OsBeSi in Fdd2 by r2SCAN meta-GGA => shear elastic modulus 169 GPa, Young's modulus (Y) 416 GPa
TiTaCr2C3 in Cm by DFT (PBEsol) => shear elastic modulus 158 GPa, Young's modulus (Y) 391 GPa
Ca3ZnO in Pm-3m by DFT (PBEsol) => shear elastic modulus 30 GPa, Young's modulus (Y) 75 GPa
TiGeO4 in I-4m2 by r2SCAN meta-GGA => shear elastic modulus 76 GPa, Young's modulus (Y) 204 GPa
Ti3CoNi2Pt6 in P4/mmm by r2SCAN meta-GGA => shear elastic modulus 124 GPa, Young's modulus (Y) 316 GPa
Pd3Cu2Au4Sn in Cmmm by r²SCAN+rVV10 => shear elastic modulus 44 GPa, Young's modulus (Y) 122 GPa
Na10H(CH3)(CN2)4 in P-1 by r²SCAN+rVV10 => shear elastic modulus 23 GPa, Young's modulus (Y) 58 GPa
sodium tetratitanate in P2_1/m by r²SCAN+rVV10 => shear elastic modulus 35 GPa, Young's modulus (Y) 93 GPa
Ag3ScI6 in P31m by r2SCAN meta-GGA => shear elastic modulus 3 GPa, Young's modulus (Y) 8 GPa
LaRh2B2 in I4/mmm by DFT (PBEsol) => shear elastic modulus 83 GPa, Young's modulus (Y) 206 GPa
Ba3Ca3Au2Si in P-62m by r2SCAN meta-GGA => shear elastic modulus 8 GPa, Young's modulus (Y) 21 GPa
HgB4As4S in I-4 by r²SCAN+rVV10 => shear elastic modulus 83 GPa, Young's modulus (Y) 197 GPa
Hf2TiNb4C5 in P3m1 by r2SCAN meta-GGA => shear elastic modulus 150 GPa, Young's modulus (Y) 372 GPa
CuIn2Ga2O7 in P6_3/mmc by r2SCAN meta-GGA => shear elastic modulus 50 GPa, Young's modulus (Y) 137 GPa
Ti9Si12Se2S in Pmmn by r2SCAN meta-GGA => shear elastic modulus 97 GPa, Young's modulus (Y) 232 GPa
NH4Cd2ClF4 in Pnma by r²SCAN+rVV10 => shear elastic modulus 20 GPa, Young's modulus (Y) 53 GPa
pseudobrookite-type Sc2TiO5 by r²SCAN+rVV10 => shear elastic modulus 69 GPa, Young's modulus (Y) 184 GPa
GeTa4Te4 in Pbam by r²SCAN+rVV10 => shear elastic modulus 20 GPa, Young's modulus (Y) 49 GPa
ScInO3 in Ibca by r2SCAN meta-GGA => shear elastic modulus 71 GPa, Young's modulus (Y) 189 GPa
InCrS2 in P2/c by r2SCAN meta-GGA => shear elastic modulus 32 GPa, Young's modulus (Y) 82 GPa
Ni3Al2Si3 in R-3m by r2SCAN meta-GGA => shear elastic modulus 103 GPa, Young's modulus (Y) 256 GPa
cubic yttrium(III) oxide by r²SCAN+rVV10 => shear elastic modulus 66 GPa, Young's modulus (Y) 173 GPa; vs lab value: shear modulus = 69.6 GPa (ceramic, 298 K, extrapolated to zero porosity), Young's modulus = 175 GPa (bixbyite)
Hf2MnCo5B2 in P4/mbm by r2SCAN meta-GGA => shear elastic modulus 134 GPa, Young's modulus (Y) 333 GPa
BaPdGe3 in I4mm by r2SCAN meta-GGA => shear elastic modulus 38 GPa, Young's modulus (Y) 98 GPa